First-principles data

1. CB₄Cl₆O [R3m], under +4.5% shear between [0001] and [112̄0]: DD-RSH-CAM calculated Eg^dir 7.775 eV
2. InAu₂Sb [P4/mmm]: rMS-RPBEl E_form -0.14 eV/atom